Computed values

bare Co(0001), reaction [C5H14NSi]* + Ru(EtCp)2 → EtCp* + [C5H14NSi]Ru(EtCp)* (Ru(EtCp)2 = bis(ethylcyclopentadienyl)ruthenium) at a full inhibitor layer of (dimethylamino)trimethylsilane (bound by SiMe3(NMe2) → SiC5H14N* + ½ H2; 2.0 per nm²), less one molecule per cell,, 1.47 nm² cell by r²SCAN+rVV10 (remark: not checked against measurements; from a constrained structure, not a true saddle) → transition-state energy (relative to the separated reactants) 2.85 eV, activation barrier (from the adsorbed state) 4.13 eV
4H-SiC(0001), with one H on each top Si atom, after replacing 9.2 H per nm² by F, 0.98 nm^2 surface supercell by r²SCAN+rVV10 (remark: a rebuilt layer, which a real surface needn't reach; on the hexagonally stacked one of this polytype's two terraces) → mean Bader charge (added F bonded to 1 Si) -0.86 e, mean F-Si bond length (added F bonded to 1 Si) 1.587 Å
reaction 5 Al(C2H5)3(g) + 4 Ti(CH3)Cl3(g) → TiAl(s) + 4 Al(C2H5)2(CH3)(g) + 3 TiCl4(g) + 7/2 C2H4(g) + 7/2 C2H6(g) by optB88-vdW//rev-vdW-DF2 (remark: this method missed its lab check, putting depositions too far uphill) → electronic reaction energy -0.11 eV, reaction free energy with each gas at 1 bar (200 °C) -3.22 eV, reaction free energy with each gas at 1 bar (300 °C) -3.84 eV, reaction free energy with each gas at 1 bar (400 °C) -4.44 eV
NH₂-functionalized (101) face of α-cristobalite SiO₂ (4.9 groups/nm²), band of the umbrella of CH3 bonded to Si (3 modes per cell) at the reacting site after the step N-H* + SiMe3(NMe2) → N-SiMe3* + HNMe2, supercell cross-section 1.6 nm² by rev-vdW-DF2 (remark: not checked against measurements; one of several forms of this termination; the product may have lower forms) → infrared intensity (per cell, field normal to the surface) 22 km/mol
polar orthorhombic (Pca21) HfO2, (101) film at 0% biaxial strain by r²SCAN+rVV10 (remark: not checked against measurements) → lattice constant a 5.231 Å, lattice constant b 5.019 Å, lattice constant c 5.043 Å
a-InGaZnO₄ (cooling rate 270 K/ps), O atom (bonded to 1 In, 1 Ga and 1 Zn at 1.84 to 2.13 Å) (the higher in coupling of 2 such), quenched structure 5, no defects by r²SCAN with semicore states (remark: such values missed their lab check; a learned potential made the glass) → quadrupole coupling C_Q of ¹⁷O 5.54 MHz
Nb-O bond-breaking step in wet etching of Nb₂O₅ (modeled by the NbO(OH)₂-ONbO(OH)₂ cluster) by liquid water, hydrolyzed in pure water, 3 more waters included explicitly by ωB97M-V/C-PCM//B3LYP-D4 (remark: this method missed its lab check; includes the metal's uptake of water; the metal may hold too few waters; forms with a further bridge, which can be much lower, were left out) → Gibbs energy of the reactant complex relative to the separated reactants (25 °C) -32.7 kJ/mol, Gibbs energy of the transition state relative to the separated reactants (Nb-O breaks, 25 °C) 30.2 kJ/mol, Gibbs energy of the product complex relative to the separated reactants (25 °C) 26.2 kJ/mol
gaseous CClBr, name: bromochloromethylene by CCSD(T)//ωB97X-D3(BJ) → vertical ionization energy 9.76 eV, adiabatic ionization energy 9.03 eV
Ir(CH₂CHCH₂)₂(CH₂CHCH)(ads) → Ir(CH₂CHCH₂)₂(ads) + CH₂CHCH(ads) on Ir(111) by RPBE//rev-vdW-DF2 (remark: this method puts whole depositions too far uphill) → reaction energy (each species adsorbed separately) -0.70 eV
gas-phase DEA reaction OsF₂ + e⁻ → OsF⁻ + F by r²SCAN-D4//ωB97X-D3(BJ) (remark: not checked against measurements) → thermochemical threshold energy at 0 K 3.64 eV
the reaction CH3C(O)CHC(CH2)O* → CH3CCHC(CH2)O* + O* on Co/Si-terminated CoSi(100) precovered with 15.4 Si per nm², 1.17 nm² cell by r²SCAN+rVV10//rev-vdW-DF2 (remark: the same calculation in rev-vdW-DF2 missed its lab check on clean surfaces' barriers; the surface itself rearranges; the layer rearranges into a higher form than its reference, and a lower one may exist; the slab's lower magnetic state isn't used) → reverse activation barrier from the separately adsorbed products 1.54 eV, energy of the transition state less that on the clean surface, both relative to the gas -1.05 eV
reaction Ir(acac)(CO)2* + H* → Ir(CO)2* + Hacac* on Al/Ir-terminated IrAl(110), Hacac: acetylacetone (enol), acac: acetylacetonate by harmonic transition-state theory on optB88-vdW//rev-vdW-DF2 (remark: the same calculation in rev-vdW-DF2 missed its lab check on barriers; the saddle is only one stage's, and another may be higher; DFT didn't follow the whole path) → log10 of the forward rate constant in s⁻¹ (200 °C, per site at unit coverages) -2.9, log10 of the forward rate constant in s⁻¹ (300 °C, per site at unit coverages) -0.3, log10 of the forward rate constant in s⁻¹ (400 °C, per site at unit coverages) 1.5, log10 of the backward rate constant in s⁻¹ (300 °C, per site at unit coverages) 1.3
RuAl (space group Pm-3m), Ir on Al's site by PBEsol (remark: not checked against measurements; it's magnetic in only some functionals) → formation energy relative to that of Ir's most stable site (extreme Ru-rich limit, where a native defect costs no energy) 0.75 eV, formation energy relative to that of Ir's most stable site (extreme Al-rich limit, where a native defect costs no energy) 3.02 eV, formation energy relative to that of Ir's most stable site (chemical potentials midway between their two extremes) 1.89 eV
SiBr₂I/C49-TiSi₂(021) (Si-terminated, a < c < b) by rev-vdW-DF2 (remark: the surface itself rearranges; a bond is so stretched that an adsorbate may be little more than its pieces; some starts fell apart, so it may be short-lived) → Br-Si bond length within the adsorbate 2.27 Å, Si-I bond length within the adsorbate 2.80 Å
amorphous InGaZnO_x (In/Ga/Zn molar ratio 5/1/3), O atom (neighbours In at 2.13 Å (which has 6 O), In at 2.16 Å (5 O), In at 2.27 Å (5 O), In at 2.28 Å (6 O)), quenched, defect-free, sample ID 4, 1 eV broadening applied, energy calibrant: measured ZnO peak by r²SCAN with a full core hole (remark: such values missed their lab check; a learned potential made the glass) → onset of the O K-edge absorption (where the cross-section reaches 0.25 Mb) 531.89 eV, centroid of the O K-edge absorption (over 528 to 548 eV) 537.84 eV, peak energy of the O K-edge absorption (1st of 2 peaks) 533.6 eV, peak energy of the O K-edge absorption (2nd of 2 peaks) 537.9 eV
amorphous oxide of In and Ga in the atomic ratio 1:1, O atom (bonded to 3 Ga at 1.86 to 1.89 Å), quenched structure 4, no defects by r²SCAN with semicore states (remark: such values missed their lab check; a learned potential made the glass) → quadrupole coupling C_Q of ¹⁷O 6.21 MHz
one Xe atom on free-standing monolayer h-BN with a triangular nine-atom hole (six B and three N) whose 9 rim atoms each carry one H, at the transition state for passing through by r²SCAN+rVV10 → computed gap between the filled and empty levels at Γ (in a periodic sheet of 96 atoms) 4.99 eV
pair of neutral Cl and Rb atoms in vacuum, unrestricted formalism, lowest electronic state obtained by scalar-relativistic r²SCAN → net number of unpaired spins (1.1 Å apart) 2, net number of unpaired spins (1.2 Å apart) 0.00, net number of unpaired spins (1.3 Å apart) 0.00, net number of unpaired spins (1.4 Å apart) 2, net number of unpaired spins (1.5 Å apart) 2, net number of unpaired spins (1.6 Å apart) 0.00
pair of neutral P and Ir atoms in vacuum, lowest-lying state found, measured from the free-atom dissociation limit by scalar-relativistic ωB97M-V (remark: not checked against measurements; lacks spin-orbit coupling, which matters here) → interaction energy (0.9 Å apart) 197.9 eV, interaction energy (1 Å apart) 121.3 eV, interaction energy (1.1 Å apart) 73.88 eV, interaction energy (1.2 Å apart) 44.04 eV, interaction energy (1.3 Å apart) 25.02 eV, interaction energy (1.4 Å apart) 13.00 eV
the reactant complex of the gas-phase protolysis ZrCl4 + HCOOH → Zr(HCOO)Cl3 + HCl, singlet by PW6B95-D3(BJ)//ωB97X-D3(BJ) (remark: not checked against measurements) → enthalpy at 298 K relative to the separated reactants -68.2 kJ/mol
gaseous Ni(iPr-amd), name: (N,N'-diisopropylacetamidinato)nickel by ωB97M-V//ωB97X-D3(BJ) (remark: spin-contaminated; lacks the spin-orbit correction) → Ni 3d share of the extra electron's orbital in the rearranged anion 91 %, Ni 4s share of the extra electron's orbital in the rearranged anion 5 %, root-mean-square radius of the extra electron's orbital in the rearranged anion 0.9 Å
gas-phase reaction [Ba(NEtMe)2]2 → 2 Ba(NEtMe)2 by a collision-limit estimate on r²SCAN-D4//PBE0-D3(BJ) (remark: not checked against measurements) → log10 of an upper bound on the high-pressure rate constant in s⁻¹ (200 °C) -1.5, log10 of an upper bound on the high-pressure rate constant in s⁻¹ (300 °C) 2.3, log10 of an upper bound on the high-pressure rate constant in s⁻¹ (400 °C) 5.0
a-SiO₂ between two Mo(110) contacts (1.8 extra O/nm²), mean line of the regular Mo atoms inside the electrode in a stack by PBEsol ΔSCF on r²SCAN geometries (remark: one small model of the interface; the stack has a lower, rebuilt form) → core-level Mo 3d5/2 binding energy (from the Fermi level, calibrated to one measured line) 228.13 eV
AlN in the NaCl (B1) structure with 12.5% hafnium on the metal sites and compensating metal vacancies on 4.17% of them, relaxed lattice parameters and positions (zero stress), one Al₄₀Hf₆N₄₈ SQS, no configurational averaging by r²SCAN+rVV10 → effective coordination number of Al 5.8, mean bond length of Al 2.034 Å, effective coordination number of Hf 5.5, mean bond length of Hf 2.120 Å, effective coordination number of N 5.5, mean bond length of N 2.043 Å